PBEsol run on scheelite CaWO₄ finished: bulk elastic modulus = 81 GPa [experimental value: bulk modulus = 78 GPa]
PBEsol run on Ca₂Zn₂S₃O (No. 25) finished: D_calc = 3.832 g/cc, avg. NN distance rNN = 2.404 Å, cell length a = 3.555 Å, unit-cell edge length b = 5.406 Å, unit-cell edge length c = 7.285 Å, average bond length from O to its 6 closest atoms = 2.459 Å
WC run on Ag₄Zn (No. 12), platinum incorporated on the silver sublattice, 1 in 24 finished: density of electronic states g(E) within roughly 0.4 eV on either side of the Fermi level = 0.272 states/eV per atom
HSE03 run on NbCoAl (I4mm), W substituting for Nb, 1 in 9 finished: density of electronic states g(E) within roughly 0.4 eV on either side of the Fermi level = 0.359 states/eV per atom, degree of spin polarisation around EF = -9.17 %, total spin magnetic moment of the cell = 14.9 μ_B, largest local magnetic moment (spin contribution) = 1.712 μ_B
r2SCAN run on La4Pt4MgIn (P4/m) finished: reflectance at 589 nm = 46.64 %, real part of the complex refractive index at 589 nm = 2.317, extinction coefficient k at 589 nm = 2.523, real part of the complex refractive index at 193 nm = 1.272, extinction coefficient k at 193 nm = 2.147
LDA run on rhombohedral As₂Te₃, isolated sheet, 1 layer finished: conduction band minimum below the vacuum level = 4.41 eV
AM05 run on BaLaZnNbO₆ (No. 1), neutral vacancy on the oxygen sublattice (site 5 of 6), 40-atom cell finished: calculated largest Eg near the Fermi energy = 1.609 eV, calculated HOMO-LUMO gap = 1.609 eV
LDA run on Hf4Pt3Au (Pm) finished: density of electronic states g(E) within roughly 0.4 eV on either side of the Fermi level = 0.676 states/eV per atom
optB86b-vdW run on Mg2Cd4S3Se3 (P3m1) finished: calculated largest Eg near the Fermi energy = 1.021 eV, calculated HOMO-LUMO gap = 1.021 eV
PBEsol run on ZrTiZnGa (I-4m2) finished: cell volume per atom = 16.5 Å³/atom
r²SCAN+rVV10 run on Ca₂VMnO₇ (No. 8), neutral vacancy on the oxygen sublattice (site 3 of 5), 33-atom cell finished: total spin magnetic moment of the cell = 8 μ_B, largest local magnetic moment (spin contribution) = 2.363 μ_B
PBEsol run on (010) monoclinic Cu₂SiS₃ surface, 16.6 Å film finished: surface energy = 0.49 J m-2
TM run on TiNi2Si6 (P-3m1), (10-10) surface, 6.4 Å film finished: density of electronic states g(E) within roughly 0.2 eV on either side of the Fermi level = 0.555 states/eV per atom
r²SCAN+D3(BJ)-ATM+SOC run on (100) MgLaPdSi₂ surface (No. 119), 8.3 Å film (remark: doubtful: it includes the strain energy of another functional's geometry) finished: surface energy = 1.63 J m-2
r2SCAN run on YTi₂S₄I (No. 123) finished: density of electronic states g(E) within roughly 0.2 eV on either side of the Fermi level = 0.584 states/eV per atom
HSEsol run on (001) Ba₂SeTe surface (No. 59), 9.6 Å film finished: conduction band minimum below the vacuum level = 2.44 eV